{"compound": "amorphous InGaZnO4 of low density (5.24 g/cm³)", "system": "In atom (neighbours O at 2.05, 2.06, 2.17 and 2.24 Å; nearest metal Zn at 3.00 Å; 4.99 Å from the defect) at an O vacancy with one H 3.9 Å away (charge 0; as H on metal; the missing O was bonded to 1 In, 2 Ga and 1 Zn; the metals nearest to the vacant site are In at 2.0 Å, Zn at 2.3 Å, Zn at 2.4 Å, In at 2.6 Å and Zn at 3.5 Å)", "method": "HSE06 on r2SCAN geometries", "remark": "a learned potential made the glass; it may ionize in a larger cell; this form is never the stable one in HSE06", "local s spin magnetization inside the PAW sphere [electrons]": 0.008, "p-orbital spin population in the atom's PAW sphere [electrons]": 0.002, "d-orbital spin population in the atom's PAW sphere [electrons]": 0.000}